DFT results

compound  case  theory  remark  result
hydroxylated α-cristobalite SiO$_2$(101) surface with a single-silanol density of 4.9 OH/nm²  etch step (*O)3Si(CH3) + O(g) → (*O)3Si(CH2•) + OH(g) (O• taking H), simulation cell with a 1.63 nm² cross-section parallel to the surface  HSE06-D3(BJ)//r2SCAN+rVV10  this method missed its lab check on barriers; semilocal DFT tends to lower or remove radicals' barriers  reaction barrier with respect to the adsorbed reactant 0.20 eV; saddle-point energy relative to the separated reactants 0.03 eV; activation energy of the reverse reaction, measured from the adsorbed products 0.45 eV; highest overall barrier between any state and a later state, with the desorption step counted 0.45 eV
hydrogen-passivated (2×1) reconstruction of the silicon (001) surface, outside the reaction site  reaction SiH3CH3(g) → SiH3* + CH3* (dissociative adsorption) at neighbouring atoms of two dimers in one row (bare Si and bare Si), cell cross-section 2.36 nm² parallel to the surface  HSE06-D3(BJ)//r2SCAN+rVV10  r2SCAN+rVV10 missed its lab check on barriers  activation energy with respect to the adsorbed reactant 0.96 eV; ΔE$_{TS}$ with reactants at infinite separation as reference 0.52 eV; reverse barrier 3.18 eV; E$_a$,overall (largest energy increase from any state to a later one) 0.96 eV